First-principles data

gaseous TiCp(NH2), name: amido(cyclopentadienyl)titanium by ωB97X-D3(BJ) → min. Ti-C distance (centre to ligand) 2.326 angstrom, max. central atom-ligand distance d(Ti-C) 2.395 angstrom, Ti-N internuclear distance 1.963 angstrom, Cp(centroid)–Ti–N 176 °
gaseous Ti(MeCp)Cl3⁻, doublet, anion of: trichloro(methylcyclopentadienyl)titanium by ωB97X-D3(BJ) → min. Ti-C distance (centre to ligand) 2.324 angstrom, max. central atom-ligand distance d(Ti-C) 2.405 angstrom, min. Ti-Cl distance (centre to ligand) 2.324 angstrom, max. central atom-ligand distance d(Ti-Cl) 2.360 angstrom, smallest Cl–Ti–Cl bond angle 97 °, maximum Cl-Ti-Cl angle 105 °
gaseous TiCpMe⁺, doublet, cation of: (cyclopentadienyl)(methyl)titanium by ωB97X-D3(BJ) → min. Ti-C distance (centre to ligand) 2.040 angstrom, max. central atom-ligand distance d(Ti-C) 2.339 angstrom, ∠C–Ti–Cp 176 °
gaseous Ti(MeCp)Br3⁺, doublet, cation of: tribromo(methylcyclopentadienyl)titanium by ωB97X-D3(BJ) → min. Ti-C distance (centre to ligand) 2.397 angstrom, max. central atom-ligand distance d(Ti-C) 2.449 angstrom, central atom–ligand distance d(Ti–Br) 2.299 angstrom, smallest Br–Ti–Br bond angle 104 °, maximum Br-Ti-Br angle 107 °, smallest Br-Ti-MeCp angle 107 degrees
gaseous TiCpF3 by PBE0-D3(BJ) → shortest Ti-C distance, centre to ligand 2.357 angstrom, longest Ti–C coordination distance at the Ti center 2.365 angstrom, Ti-F bond length (central atom to ligand) 1.769 angstrom, IAO charge on the central Ti 1.65 e, Q_Bader of the central Ti 2.29 e
gaseous TiCpMe2⁻, triplet, anion of: (cyclopentadienyl)dimethyltitanium by ωB97X-D3(BJ) → min. Ti-C distance (centre to ligand) 2.226 angstrom, max. central atom-ligand distance d(Ti-C) 2.449 angstrom, ∠C–Ti–C 104 °, smallest angle between the Ti–C and Ti–Cp vectors 127 °, greatest angle between the Ti–C and Ti–Cp vectors 129 °
gaseous TiCp(OH)2⁻, triplet, anion of: (cyclopentadienyl)dihydroxotitanium by ωB97X-D3(BJ) (remark: a ground state's spin is unsure) → min. Ti-C distance (centre to ligand) 2.376 angstrom, max. central atom-ligand distance d(Ti-C) 2.446 angstrom, central atom–ligand distance d(Ti–O) 1.969 angstrom, Cp-Ti-O angle (min.) 126 °, largest cyclopentadienyl–Ti–O angle 130 °, ∠O–Ti–O 104 °
gaseous TiCp2Me2 by PBE0-D3(BJ) → shortest Ti-C distance, centre to ligand 2.148 angstrom, longest Ti–C coordination distance at the Ti center 2.410 angstrom, IAO charge on the central Ti 1.25 e, Q_Bader of the central Ti 1.82 e
gaseous Ti(C5Me5)⁺, triplet, cation of: (pentamethylcyclopentadienyl)titanium by ωB97X-D3(BJ) → min. Ti-C distance (centre to ligand) 2.241 angstrom, max. central atom-ligand distance d(Ti-C) 2.299 angstrom
gaseous Ti(C5Me5)(NEtMe)3 by PBE0-D3(BJ) → shortest Ti-C distance, centre to ligand 2.398 angstrom, longest Ti–C coordination distance at the Ti center 2.465 angstrom, Ti-N bond length (central atom to ligand) 1.928 angstrom, IAO charge on the central Ti 1.30 e, Q_Bader of the central Ti 2.04 e
gaseous Ti(C5Me5)(OMe), name: methoxo(pentamethylcyclopentadienyl)titanium by ωB97X-D3(BJ) → min. Ti-C distance (centre to ligand) 2.319 angstrom, max. central atom-ligand distance d(Ti-C) 2.379 angstrom, Ti-O internuclear distance 1.836 angstrom, C5Me5-Ti-O angle 179 degrees
gaseous TiCpCl3⁻, doublet, anion of: trichloro(cyclopentadienyl)titanium by ωB97X-D3(BJ) → min. Ti-C distance (centre to ligand) 2.327 angstrom, max. central atom-ligand distance d(Ti-C) 2.423 angstrom, central atom–ligand distance d(Ti–Cl) 2.339 angstrom, smallest Cl–Ti–Cl bond angle 100 °, maximum Cl-Ti-Cl angle 105 °, smallest angle between the Ti–Cl and Ti–Cp vectors 112 °
gaseous TiCp2Et2 by PBE0-D3(BJ) → shortest Ti-C distance, centre to ligand 2.168 angstrom, longest Ti–C coordination distance at the Ti center 2.422 angstrom, IAO charge on the central Ti 1.24 e, Q_Bader of the central Ti 1.80 e
gaseous TiCpF3⁺, doublet, cation of: (cyclopentadienyl)trifluorotitanium by ωB97X-D3(BJ) → min. Ti-C distance (centre to ligand) 2.434 angstrom, max. central atom-ligand distance d(Ti-C) 2.507 angstrom, central atom–ligand distance d(Ti–F) 1.729 angstrom, Cp-Ti-F angle (min.) 108 °, largest cyclopentadienyl–Ti–F angle 115 °, smallest F–Ti–F bond angle 107 °